First-principles data

Cu substituting for Ni in Sr2NiSi3 in Pmm2 (1 in 4) was studied in r²SCAN, where its substitution energy E_sub equals 0.23 eV.

Within MS-PBEl, substitutional Pb (14-fold site) in delta-Cr (1 in 32) (remark: doubtful: it includes the strain energy of another functional's geometry) is found to have a substitution energy E_sub of 3.37 eV.

Within r2SCAN+SOC, an Al-for-B substitution (3-fold site) in Nb₃B₄ in C2/m (1 in 20) (remark: doubtful: it includes the strain energy of another functional's geometry) is found to have a substitution energy E_sub of 3.33 eV.

An Au-for-Ir substitution in CsCl-type AlIr (1 in 16) was studied in SevenNet-l3i5 (machine-learned potential), where its substitution energy E_sub equals 1.67 eV.

A Cu-for-Ag substitution in SnGaAg₂Sr in I4mm (1 in 10) was studied in r²SCAN, where its substitution energy E_sub equals 0.13 eV.

A Na-for-Ca substitution in ScCaSe₂ in P4/mmm (1 in 8) was studied in r2SCAN+SOC, where its substitution energy E_sub equals 0.86 eV.

Within rVV10, an I-for-Te substitution (site 2 of 2) in In₄Te₂SeS in R3m (1 in 8) (remark: doubtful) is found to have a substitution energy E_sub of 0.05 eV.

Within GGA-PBEsol, an Y-for-Sr substitution in Sc₂SrO₄ in Cmcm (1 in 6) is found to have a substitution energy E_sub of -0.63 eV.

Within GGA-PBEsol, a Hf-for-Ta substitution (site 3 of 3) in MoW₄Ta₅ in P4/mmm (1 in 20) is found to have a substitution energy E_sub of 0.57 eV.

A Pb-for-Al substitution in AlGa₃P₄ in C222₁ (1 in 8) was studied in vdW-DF-C09 (remark: doubtful: it includes the strain energy of another functional's geometry), where its substitution energy E_sub equals 2.84 eV.

Within GGA-PBEsol, Mg substituting for In (site 1 of 3) in Pt3In2 in P63/mmc (1 in 16) is found to have a substitution energy E_sub of -0.32 eV.

A Ti-for-Ir substitution in IrCuS₂ in P2₁/m (1 in 8) was studied in GGA-PBEsol, where its substitution energy E_sub equals -1.98 eV.

A Pd-for-Pt substitution (next to 9 Cu and 3 Pt) in CuPt in Pmc2₁ (1 in 12) was studied in HSE, where its substitution energy E_sub equals -0.01 eV.

Within HSE, a Zn-for-Mg substitution in Ga₂Cu₂MgSr in C2/m (1 in 4) (remark: doubtful: it includes the strain energy of another functional's geometry) is found to have a substitution energy E_sub of 0.38 eV.

An Al-for-Si substitution in CuYSi in P6₃/mmc (1 in 8) was studied in GGA-PBEsol, where its substitution energy E_sub equals 1.13 eV.

Within rVV10, a P-for-Se substitution (site 5 of 8) in PtSn₂TaSe₈ in P3m1 (1 in 32) is found to have a substitution energy E_sub of 0.66 eV.